r²SCAN+rVV10 run on C2H4K2N2O5 [P21/c, monoclinic] finished: average net Bader charge per K atom = 0.88 e, average net Bader charge per C atom = 1.04 e, average net Bader charge per O atom = -1.06 e, average net Bader charge per N atom = 0.02 e, average net Bader charge per H atom = 0.36 e
r2SCAN run on Sc6AlP2Se3 [C2/m, monoclinic] finished: ε′(633 nm) = 1.3, imaginary part of the dielectric function at 633 nm = 9.9